First-principles data

1. Fe3MoO6 (space group P21, No. 4): r²SCAN+U formation energy -1.70 eV/atom
2. DyI3 (space group C2/m, No. 12): rev-vdW-DF2 formation energy -1.41 eV/atom; vs expt.: DyI3 (R-3): formation enthalpy -144.5 kcal/mol, or -1.567 eV/atom (298 K)
3. Cs2AgFeF6 (space group Fm-3m, No. 225): DFT-HSE06 formation energy -2.52 eV/atom
4. BaF2 (space group P4/nmm, No. 129): r²SCAN0 formation energy -4.21 eV/atom; vs expt.: BaF2 (Fm-3m): formation enthalpy -286 kcal/mol (298 K)